{"compound": "Sr2NiRh3", "space_group": "R-3m", "method": "DFT (r2SCAN)", "bulk modulus [GPa]": 106}